Task: estimate the PBEsol ΔSCF on r2SCAN+rVV10 geometries result for a C atom (in C6MoO6; bonded to O and Mo, and to 3 Ta of the surface; one of 4 alike) of reacted Mo(CO)6 (split into C5MoO5 (on Ta) and CO (on Ta)) on bare θ-TaN(0001), ending in Ta (at a coverage of 1.12/nm²) (remark: its lab check passed, but had no case like this; the surface is metastable, as it has a lower form; other products may be lower).
Answer: C 1s binding energy (referenced to the Fermi level, calibrated to one measured line) 284.70 eV

Q: What does rev-vdW-DF2//r2SCAN+rVV10 give for the reaction O(surface) + Cl2(g) → 2 Cl(surface) + 1/2 O2(g) on initially bare hexagonal La2O3(0001), after replacing 1.7 O per nm² by 2 Cl each (1.20 nm² cell) (remark: not checked against measurements)?
A: The mean differential reaction energy over the range from zero to this coverage is -1.66 eV.

Q: What does r2SCAN give for anatase TiO2 (I41/amd) with Si on 1.56% of the Ti sites (4.6×10²⁰ cm⁻³) (periodic array of neutral dopants, at the undoped r2SCAN lattice, no spin-orbit coupling) (remark: not checked against measurements)?
A: The relative conduction band velocity at E$_{F}$ assuming one electron per dopant (doped over undoped, with the dopant-array band-folding correction) is 0.98, the conduction-band unfolding weight at the nominal Fermi energy for one electron per impurity is 98 %, the Si-projected weight of the conduction band at the E$_{F}$ expected for one electron per dopant is 0.0 % and the contribution of the replaced host atom to the conduction band before doping, at the Fermi level for one electron per dopant is 1.5 %.

Q: What does LAK with a full core hole on r2SCAN geometries give for an O atom (neighbours Ga at 1.82 Å (which has 5 O), Zn at 1.92 Å (4 O), Zn at 2.03 Å (5 O)) in a-InGaZnO (In:Ga:Zn = 1:4:1) (non-defective cell, melt-quench realization 5, spectrum broadened by 1 eV, photon energies calibrated using the experimental ZnO peak) (remark: not checked against measurements; a learned potential made the glass)?
A: The O K-edge XAS peak cross-section (1st of 2 peaks) is 1.15 Mb and the O K-edge XANES peak height (absolute cross section, 2nd of 2 peaks) is 0.72 Mb.

Q: What does r2SCAN ΔSCF give for Al on Hf's site next to Ta on Hf's site in monoclinic HfO2 (P21/c) (charge 0, atom: Ta with 7 O at 1.95 to 2.26 Å, part of the defect) (remark: such values missed their lab check, which had only other elements; the frozen core may make Ta's shifts 10 to 20% too large)?
A: The Ta 4f core-level binding energy shift relative to substitutional Ta on the Hf site in charge state +1 is -0.43 eV, the initial-state Ta 4f binding-energy shift with respect to the Ta_Hf defect with charge +1 is -0.44 eV and the final-state relaxation contribution to the Ta 4f BE shift (reference: Ta on the Hf sublattice at charge +1) is 0.01 eV.

Task: estimate the harmonic transition-state theory on RPBE//rev-vdW-DF2 result for the reaction chd* → cyclo[CH2CHCHCHCHCH]* + H* on Ru(0001) precovered with 1.3 PhEt per nm² (1.59 nm² cell, PhEt: ethylbenzene, chd: 1,3-cyclohexadiene) (remark: any barrier to entering the layer is left out; may be too fast, as any rise to the separated fragments isn't counted).
Answer: decadic logarithm of the reactive sticking coefficient at 300 °C in the absence of blocking by the layer -5.7

Q: What does r2SCAN give for Al-site Fe (FeAl) in AlAs (minimum-energy configuration at every charge state) (remark: not checked against measurements)?
A: The relaxation volume for q = -1, E$_{F}$ at the VBM is 0.5 Å^3, the Ω$_{rel}$ for q = -1 with E$_{F}$ at the conduction-band minimum is 3.6 Å^3, the change in formation energy per unit tensile biaxial strain in the (001) plane for charge state -1 with the Fermi level at the valence band maximum is -2 meV/% and the first derivative of the defect formation energy with respect to tensile strain, [110] uniaxial stress, q = -1, Fermi level pinned at the top of the valence band is -1 meV/%.

Task: estimate the r2SCAN with half a core hole result for an O atom (neighbours Ga at 1.81 Å (which has 4 O), In at 2.05 Å (6 O), In at 2.08 Å (6 O); 3.52 Å from the defect) at an O vacancy (charge +2; the missing O was bonded to 2 In and 1 Ga; nearest metals Ga at 1.9 Å, In at 2.5 Å, In at 2.8 Å, In at 3.2 Å and In at 3.6 Å) in indium gallium oxide (amorphous, 2 In per 1 Ga) (broadening = 1 eV, energy calibrated to expt. ZnO peak) (remark: not checked against measurements; a learned potential made the glass; includes a lasting rearrangement of the glass).
Answer: O K-edge XAS peak cross-section (1st of 2 peaks) 0.89 Mb and O K-edge XANES peak height (absolute cross section, 2nd of 2 peaks) 1.02 Mb

Q: What does r2SCAN molecular dynamics give for the recoil ejection of SiI from the surface of Si(111) with singly terminated top-layer atoms (0.9 per nm² carrying I instead of H, any others keeping H) (single trajectory, recoil energy 30.81 eV, whole SiI group kicked along the outward surface normal, 3 Si–Si bonds to the surface, group's Si atom 2.49 Å below the topmost atom, 1.15 nm² cell, 0 K)?
A: The E$_{k}$ of SiI normal to the surface (t = 8.57 fs) is 29.92 eV, the E$_{k}$ of SiI normal to the surface (t = 17.36 fs) is 27.71 eV, the E$_{k}$ of SiI normal to the surface (t = 26.26 fs) is 25.43 eV, the E$_{k}$ of SiI normal to the surface (t = 35.29 fs) is 23.97 eV, the E$_{k}$ of SiI normal to the surface (t = 44.46 fs) is 22.96 eV and the E$_{k}$ of SiI normal to the surface (t = 53.79 fs) is 21.99 eV.

Q: What does r2SCAN with a full core hole give for an O atom (neighbours Ga at 1.87 Å (which has 5 O), Zn at 1.97 Å (4 O), In at 2.18 Å (6 O), In at 2.49 Å (6 O)) in amorphous In-Ga-Zn oxide (In:Ga:Zn = 2:1:3) (defect-free, quenched sample 6, 1 eV broadening, energy scale calibrated to ZnO's measured peak) (remark: such values missed their lab check; a learned potential made the glass)?
A: The oxygen K-edge absorption peak energy (5th of 5 peaks) is 546.1 eV.

Task: estimate the r2SCAN+rVV10 result for the reaction N-AlMeCl* + NH2 → N-AlCl(NH2)* + Me (ligand's substitution by a radical; following N-H* + AlMe2Cl → N-AlMeCl* + CH4; the grafted Al is bonded to one N and one NH2 of the surface) on AlN(10-10), with one NH2 on each top Al and one H on each top N (0.93 nm² cell) (remark: no other adsorption site was searched).
Answer: ZPE correction to the pre-reaction adsorption energy 0.03 eV

Q: What does harmonic transition-state theory on optB88-vdW//rev-vdW-DF2 give for the reaction Ir(CH2CHCH2)(CO)3* → Ir(CO)3* + CH2CHCH2* on Ir(211) precovered with 5.5 H per nm² (1.82 nm² cell) (remark: the same calculation in rev-vdW-DF2 missed its lab check on clean surfaces' barriers; the barrier may be far too high, as the path may not begin at the reactant's lowest pose; may be too fast, as any rise to the separated fragments isn't counted)?
A: The decadic logarithm of the reactive sticking coefficient at 300 °C in the absence of blocking by the layer is 0.0.

Q: What does r2SCAN+rVV10//rev-vdW-DF2 give for adsorbed (CH₃)₂NNH₂ splitting into adsorbed N(CH₃)₂ and NH₂ on Mo(110) predosed with 2.3 (EtCp) per nm² (surface cell area 1.75 nm²) (remark: the same calculation in rev-vdW-DF2 missed its lab check on clean surfaces' barriers; any barrier to entering the layer is left out)?
A: The apparent activation energy relative to the gas-phase reactant is -0.54 eV.

Task: estimate the r2SCAN result for ZnTe:I (F-43m, [I] = 1.1×10²¹ cm⁻³, 6.25% of the Te sublattice) (without spin-orbit coupling, r2SCAN+rVV10 cell size and shape kept as before doping, periodically spaced neutral dopants) (remark: the same calculation in HSE06 missed its lab check).
Answer: rigid-band blue shift of the absorption edge of the undoped host at the same electron density 0.777 eV, optical effective mass of the undoped host in the rigid-band approximation at the same electron concentration 0.283 m₀ and unscreened plasmon energy of the undoped host at matched electron density in the rigid-band approximation (RBA) 2.33 eV

Q: What does r2SCAN+rVV10 give for hydroxylated α-Al2O3(1-102), with 4.1 terminal OH and 4.1 bridging OH per nm², after replacing 5.8 OH per nm² by F (lateral cell area of 1.22 nm²) (remark: a rebuilt layer, which a real surface needn't reach; the starting surface has a lower form)?
A: The average Bader charge on added F atoms coordinated to 2 Al is -0.90 e and the average F-Al distance for added F with 2 bonded Al neighbors is 1.833 angstrom.

Task: estimate the PBE0-D3(BJ)/SMD//B3LYP-D4 result for the aqueous cleavage of the Sc-O bond of Sc(OH)F(H2O)-OSc(OH)2(H2O) (a cluster model of Sc2O3) by HCl (3 further explicit waters, etchant at 1 mol/L, its parts already together, a path on which the metal first binds the new group) (remark: this method missed its lab check; the metal has fewer neighbors than in many solids, so may react far more easily than its film; the metal may hold too few waters; ωB97M-V's barriers on metals are below measured ones; forms with a further bridge, which can be much lower, were left out).
Answer: effective activation Gibbs energy at 25 °C (maximum rise above the lowest preceding minimum, reactants included) 45.3 kJ mol⁻¹ and log10 of the Eyring rate constant per bond (s⁻¹) at 25 °C and 1 M preassociated etchant 4.8

Q: What does r2SCAN+rVV10 give for the reaction Si-O + HCl → Si-Cl + H-O of one molecule with one Si-O bond in amorphous SiO2 of ordinary density, built by bond switching (at one 1.62 Å bond picked as typical, with the attacked Si bonded to 4 O, and the leaving O to 2 Si at an angle of 156° to the bond, with the molecule beside it, before it reacts) (remark: the glass is a bond-switching model)?
A: The Bader effective charge of the Si being attacked is 3.27 e, the net atomic charge of the leaving O from Bader analysis is -1.63 e, the net Bader charge on the reacting molecule's Cl is -0.33 e and the partial charge (Bader) on the transferred H is 0.32 e.

Task: estimate the PBEsol on HSE06 geometries result for F on C's site next to Mg on Si's site in 4H-SiC (P63mc) (4H polytype, charge 0, spin 1/2, on the hexagonal site of C and the quasi-cubic site of Si, about C1 symmetry, nucleus: Si with 4 C at 1.88 to 1.89 Å, 2.92 Å from the atom with the most spin) (remark: this charge is never the stable one).
Answer: net spin within the atom's Voronoi cell 0.021 electrons

Task: estimate the r2SCAN result for B at the Cu/α-Al$_{2}$O$_{3}$ coincidence phase boundary, (111) plane of Cu against the Al-terminated (0001) plane of α-Al$_{2}$O$_{3}$ (solute occupying an Cu site 1.7 Å from the interface plane, one per 0.72 nm², surface cells matched 13:4, rotated by 13.9°, Al$_{2}$O$_{3}$ strained -4.2% and -4.2%) (remark: not checked against measurements; an idealized interface, with no sites tried inside the Al2O3; the cell's two interfaces act on each other across the thin layer; a lower, rearranged form isn't counted).
Answer: segregation energy relative to an interstitial site in bulk Cu (negative = favorable segregation) -0.92 eV

Q: What does DD-RSH-CAM give for Pb-site Sn (SnPb) in orthorhombic perovskite PbZrO$_{3}$ (Pbam) (lattice site 4g, 4 bonds to O averaging 2.50 Å)?
A: The nearest-neighbour distance d$_{NN}$ of Sn (neighbour: O), charge -4 is 2.39 angstrom and the off-centre displacement of the Sn atom at charge -4 is 0.66 angstrom.

Q: What does HSE06-D3(BJ)//r2SCAN+rVV10 give for the reaction Sn* + N2H4(g) → Sn(N2H4)* at a top Sn atom (originally bonded to 5 O and 1 F) on fluorinated rutile SnO$_{2}$(110) surface with F coverage of 9.3 nm⁻² (lateral cell area of 1.29 nm²) (remark: not checked against measurements; a state may be metastable; sensitive to the slab's thickness)?
A: The ΔE$_{rxn}$ for the ligand-uptake step is -1.10 eV.

Task: estimate the r2SCAN result for an O atom (bonded to 1 Ga and 3 Zn at 1.86 to 2.25 Å) in gallium zinc oxide (amorphous, 1 Ga per 1 Zn) (melt-quench model no. 7, without defects) (remark: such values missed their lab check; a learned potential made the glass).
Answer: ¹⁷O C_Q 2.31 MHz and quadrupolar asymmetry 0.53

Task: estimate the RPBE//rev-vdW-DF2 result for CHCHCCH(O)CH$_{2}$CHCC on Rh(100) (remark: the same calculation in rev-vdW-DF2 missed its lab check).
Answer: formation energy (gas-phase references: CH$_{4}$, H$_{2}$O, H$_{2}$) 11.11 eV

Task: estimate the HSE06 result for Ga-site K (KGa) in beta-Ga$_{2}$O$_{3}$ (C2/m) (charge -1, spin 1/2, on the Ga site with 6 O at a mean 2.00 Å, about C1 symmetry, nucleus: Ga with 4 O at 1.81 to 1.91 Å, 1.91 Å from the atom with the most spin) (remark: this charge is never the stable one).
Answer: C$_{Q}$(⁶⁹Ga) 28.6 MHz, η$_{EFG}$ 0.39, net spin within the atom's Voronoi cell -0.004 electrons, local s-channel spin population (PAW-sphere projection) -0.004 electrons, l = 1 component of the spin population in the atom's PAW sphere -0.009 electrons and d-orbital spin population in the atom's PAW sphere 0.005 electrons